[r²SCAN] Er2Ni2Al (Immm): elastic tensor component C11 = 170 GPa, elastic tensor component C12 = 70.6 GPa, elastic tensor component C13 = 85.6 GPa, elastic tensor component C22 = 178 GPa, elastic tensor component C23 = 58.2 GPa, elastic tensor component C33 = 147 GPa
[r²SCAN] Ba3Fe3N5 (P-1): elastic tensor component C11 = 106 GPa, elastic tensor component C12 = 49.2 GPa, elastic tensor component C13 = 55.1 GPa, elastic tensor component C22 = 136 GPa, elastic tensor component C23 = 59.4 GPa, elastic tensor component C33 = 130 GPa
[r²SCAN] SrNi2Sn2 (C2/m) (remark: elastically unstable): elastic tensor component C11 = 103 GPa, elastic tensor component C12 = 58.0 GPa, elastic tensor component C13 = 47.4 GPa, elastic tensor component C22 = 104 GPa, elastic tensor component C23 = 46.3 GPa, elastic tensor component C33 = 92.7 GPa
[r²SCAN] Cu3Al14S24 (Cm): elastic tensor component C44 = 40.4 GPa, elastic tensor component C55 = 35.8 GPa, elastic tensor component C66 = 47.3 GPa, elastic tensor component C15 = 11.6 GPa, elastic tensor component C25 = -11.2 GPa, elastic tensor component C35 = -8.3 GPa
[r2SCAN+rVV10] Y3GaTe2 (Immm): elastic tensor component C11 = 90.8 GPa, elastic tensor component C12 = 20.9 GPa, elastic tensor component C13 = 62.8 GPa, elastic tensor component C22 = 165 GPa, elastic tensor component C23 = 18.9 GPa, elastic tensor component C33 = 107 GPa
[r2SCAN+rVV10] BaGdCl5 (C2/c): elastic tensor component C11 = 75.1 GPa, elastic tensor component C12 = 31.6 GPa, elastic tensor component C13 = 34.8 GPa, elastic tensor component C22 = 74.1 GPa, elastic tensor component C23 = 29.0 GPa, elastic tensor component C33 = 66.8 GPa
[r²SCAN] Sc3BBi (Pm-3m): elastic tensor component C11 = 190 GPa, elastic tensor component C12 = 28.8 GPa, elastic tensor component C44 = 59.4 GPa
[r²SCAN] Hf2AsN (R3m): elastic tensor component C11 = 321 GPa, elastic tensor component C12 = 93.1 GPa, elastic tensor component C13 = 127 GPa, elastic tensor component C33 = 369 GPa, elastic tensor component C44 = 147 GPa, elastic tensor component C14 = 5.1 GPa
[r²SCAN] Cu2GaSeS2 (Cc): elastic tensor component C11 = 128 GPa, elastic tensor component C12 = 59.8 GPa, elastic tensor component C13 = 54.9 GPa, elastic tensor component C22 = 134 GPa, elastic tensor component C23 = 50.3 GPa, elastic tensor component C33 = 137 GPa
[r2SCAN+rVV10] SrP4 (P21/c): elastic tensor component C46 = 1.5 GPa
[r²SCAN] Ta6Nb5 (C2/m): elastic tensor component C44 = 54.1 GPa, elastic tensor component C55 = 55.1 GPa, elastic tensor component C66 = 55.7 GPa, elastic tensor component C15 = 0.6 GPa, elastic tensor component C25 = -5.8 GPa, elastic tensor component C35 = 6.5 GPa
[r²SCAN] Pd3Au2Bi (P-3m1): elastic tensor component C11 = 193 GPa, elastic tensor component C12 = 123 GPa, elastic tensor component C13 = 104 GPa, elastic tensor component C33 = 222 GPa, elastic tensor component C44 = 14.7 GPa, elastic tensor component C14 = 22.8 GPa
[r²SCAN] V6GaSi (Amm2): elastic tensor component C44 = 88.8 GPa, elastic tensor component C55 = 64.9 GPa, elastic tensor component C66 = 114 GPa
[r²SCAN] La9Co2Sn3 (P-3m1): elastic tensor component C11 = 78.3 GPa, elastic tensor component C12 = 26.8 GPa, elastic tensor component C13 = 20.6 GPa, elastic tensor component C33 = 86.0 GPa, elastic tensor component C44 = 20.3 GPa, elastic tensor component C14 = -7.8 GPa
[r²SCAN] InGaIrO6 (P-31c): elastic tensor component C11 = 321 GPa, elastic tensor component C12 = 152 GPa, elastic tensor component C13 = 124 GPa, elastic tensor component C33 = 202 GPa, elastic tensor component C44 = 77.0 GPa, elastic tensor component C15 = 1.7 GPa
[r²SCAN] Ba2RhAuGa (P4/nmm): elastic tensor component C11 = 78.5 GPa, elastic tensor component C12 = 35.5 GPa, elastic tensor component C13 = 14.9 GPa, elastic tensor component C33 = 28.4 GPa, elastic tensor component C44 = 8.9 GPa, elastic tensor component C66 = 33.7 GPa
[r²SCAN] Au2ScO4 (C2/c): elastic tensor component C46 = -8.0 GPa
[r²SCAN] TaH (Cccm): elastic tensor component C44 = 87.2 GPa, elastic tensor component C55 = 76.1 GPa, elastic tensor component C66 = 85.7 GPa
[r2SCAN+U] La2ZnNiO6 (C2/m) (remark: elastically unstable): elastic tensor component C44 = 31.9 GPa, elastic tensor component C55 = 79.7 GPa, elastic tensor component C66 = 5.8 GPa, elastic tensor component C15 = -11.9 GPa, elastic tensor component C25 = -1.3 GPa, elastic tensor component C35 = 0.3 GPa
[r²SCAN] Sc2PtS (Cmcm): elastic tensor component C44 = 61.4 GPa, elastic tensor component C55 = 79.7 GPa, elastic tensor component C66 = 32.3 GPa
[r²SCAN] YScAg6 (C2/m): elastic tensor component C11 = 137 GPa, elastic tensor component C12 = 80.9 GPa, elastic tensor component C13 = 62.7 GPa, elastic tensor component C22 = 113 GPa, elastic tensor component C23 = 75.4 GPa, elastic tensor component C33 = 132 GPa
[r²SCAN] Sr5Ga2As (I4/mcm): elastic tensor component C11 = 52.3 GPa, elastic tensor component C12 = 17.6 GPa, elastic tensor component C13 = 22.9 GPa, elastic tensor component C33 = 36.2 GPa, elastic tensor component C44 = 20.0 GPa, elastic tensor component C66 = 23.6 GPa
[r2SCAN+rVV10] TaIrSe4 (Pmn21): elastic tensor component C44 = 4.1 GPa, elastic tensor component C55 = 18.2 GPa, elastic tensor component C66 = 47.1 GPa
[r2SCAN+U] Ba3Sn2VO9 (C2/m): elastic tensor component C46 = 4.0 GPa
[r²SCAN] MgPt7Bi2P2 (I4/mmm): elastic tensor component C11 = 211 GPa, elastic tensor component C12 = 129 GPa, elastic tensor component C13 = 101 GPa, elastic tensor component C33 = 226 GPa, elastic tensor component C44 = 38.3 GPa, elastic tensor component C66 = 95.1 GPa
[r²SCAN] Si5O(PO4)6 (R-3): elastic tensor component C11 = 172 GPa, elastic tensor component C12 = 8.3 GPa, elastic tensor component C13 = 61.1 GPa, elastic tensor component C33 = 217 GPa, elastic tensor component C44 = 68.7 GPa, elastic tensor component C14 = 2.3 GPa
[r²SCAN] ScCuSi3 (P2/m): elastic tensor component C11 = 174 GPa, elastic tensor component C12 = 63.6 GPa, elastic tensor component C13 = 67.6 GPa, elastic tensor component C22 = 177 GPa, elastic tensor component C23 = 78.4 GPa, elastic tensor component C33 = 257 GPa
[r²SCAN] SmPt4In (F-43m): elastic tensor component C11 = 229 GPa, elastic tensor component C12 = 147 GPa, elastic tensor component C44 = 71.1 GPa
[r²SCAN] NbPt9Sn2 (P4/mmm): elastic tensor component C11 = 319 GPa, elastic tensor component C12 = 192 GPa, elastic tensor component C13 = 184 GPa, elastic tensor component C33 = 308 GPa, elastic tensor component C44 = 60.3 GPa, elastic tensor component C66 = 93.4 GPa
[r2SCAN+U] RbCoF3 (Cmcm): elastic tensor component C11 = 103 GPa, elastic tensor component C12 = 41.6 GPa, elastic tensor component C13 = 44.6 GPa, elastic tensor component C22 = 103 GPa, elastic tensor component C23 = 44.4 GPa, elastic tensor component C33 = 116 GPa
[r²SCAN] CaPtAl4 (Cmcm): elastic tensor component C44 = 50.1 GPa, elastic tensor component C55 = 67.8 GPa, elastic tensor component C66 = 52.7 GPa
[r²SCAN] Gd2SiO4(CO3) (P-1): elastic tensor component C24 = 8.2 GPa, elastic tensor component C25 = -7.9 GPa, elastic tensor component C26 = 14.4 GPa, elastic tensor component C34 = 24.4 GPa, elastic tensor component C35 = 0.4 GPa, elastic tensor component C36 = 5.1 GPa